First-principles data

With DFT-r2SCAN, we obtain for Nb3Ru3Pd2 (Pmmm) a real part of the dielectric function at 633 nm of -0.42 and an absorptive part ε2 of the complex permittivity for 633 nm light of 38.
With DFT-r2SCAN, we obtain for MnCoP (Pnma) a real part of the dielectric function at 633 nm of 5.5 and an absorptive part ε2 of the complex permittivity for 633 nm light of 22.
With DFT-r2SCAN, we obtain for NbCoSi (P4/nmm) a real part of the dielectric function at 633 nm of 1.3 and an absorptive part ε2 of the complex permittivity for 633 nm light of 23.
Calculations on Ru6ZnAl5 (Immm) with DFT-r2SCAN yield a real part of the dielectric function at 633 nm of -6.1 and an absorptive part ε2 of the complex permittivity for 633 nm light of 3.2.